Computed values

cubic LiTaRuPb (space group F4̄3m, cubic) was studied in PET-MAD-S 1.6+D3(BJ) (machine-learned potential), where its atomic volume equals 15.8 Å³ per atom. Within OFR2, orthorhombic B₃PAsSb (space group Imm2, orthorhombic) is found to have an atomic volume of 14.4 Å³ per atom. trigonal HfNb₃Ru₂N₆ (space group P3m1, trigonal) was studied in DFT-r2SCAN, where its DOS within ~0.4 eV of EF equals 0.526 states/eV per atom. orthorhombic MoPt (space group Pmma, orthorhombic) ([001] axis strained uniaxially by +0.5%) was studied in DFT-PBEsol, where its DOS within ~0.2 eV of EF equals 0.730 states/eV per atom, its Fermi-surface average of vF equals 3.744 10⁵ m/s, its E_strained − E_unstrained equals 0.469 meV/atom and its uniaxial stress (tension positive) equals 2.165 GPa. Within rVV10, rhombohedral ordered Zr₀.₇₅Ti₀.₂₅S₂ (space group R3̄m, rhombohedral) (at a pressure of 8 GPa) is found to have an atomic volume of 19.8 Å³ per atom. Within DFT (LDA), rhombohedral Ti₂W₃ (space group R3̄m, rhombohedral) (biaxial ε∥ = +1%, (0001) plane) is found to have an atomic volume of 15.4 Å³ per atom. Within DFT-PBEsol, trigonal Te (space group P3₁21, trigonal) ([0001], [11̄00] shear strain component = +3%) (remark: doubtful: it relaxed to a cell whose proportions differ from the given one's by over 8%) is found to have a wavenumber of the lowest-lying optical phonon at the Brillouin zone centre (negative if imaginary) of 80.53 cm^-1. Within MS2, cubic LiScRhP (space group F4̄3m, cubic) is found to have an E_f of -0.79 eV atom⁻¹. Within revTPSS, L12 Ni₃Al (uniaxial [001] strain of +2%, laterally clamped) is found to have a calculated bandgap energy of 0.00 eV. In the lab, unstrained Ni3Al (Cu3Au type, Pm-3m) shows a band gap of 0 eV (a metal, no gap). Within DFT-r2SCAN, MgCuAgSiSe4 (space group I-4) is found to have an E_f of -0.62 eV atom⁻¹. Within DFT-HSE06, trigonal HfV₂C₃ (space group P3̄m1, trigonal) is found to have a DOS within ~0.2 eV of EF of 0.260 states/eV per atom. Within DFT-r2SCAN, monoclinic PbSn₄S₅ (space group C2/m, monoclinic) (at the lattice parameters of PbSn₄Se₅) is found to have a calculated bandgap energy of 0.17 eV. Within DFT-PBEsol, tetragonal SrRuNiSi₂ (space group I4̄m2, tetragonal) is found to have a ρλ perpendicular to the c-axis of 18.63 10⁻¹⁶ Ω m², a ρλ along the c-axis of 15.18 10⁻¹⁶ Ω m², a Voigt-Reuss-Hill Poisson ratio ν_VRH of 0.208, an aggregate compressional wave velocity VP of 5.665 km/s, a transverse sound velocity vt of the polycrystalline aggregate of 3.441 km/s and a Debye characteristic temperature from elastic data of 441.6 K. Within HSE03, monoclinic ordered Zn₁.₅Cd₀.₅OS (space group C2, monoclinic) (biaxial ε∥ = +3%, (001) plane) is found to have an atomic volume of 17.0 Å³ per atom. trigonal CdZrSeO₆ (space group P312, trigonal) was studied in DFT-HSE06, where its E_f equals -1.59 eV atom⁻¹. Within r²SCANh, orthorhombic ordered In₀.₇₅Al₀.₂₅Sb₀.₅As₀.₅ (space group Pmm2, orthorhombic) is found to have a calculated bandgap energy of 0.66 eV.